DFT results

monoclinic BaSr2CaSe2S2 in P2/m by DFT-LDA (remark: doubtful: it includes the strain energy of another functional's geometry) => energy of mixing from BaSr2CaSe4 and BaSr2CaS4 in the P2/m structure 23.85 meV/atom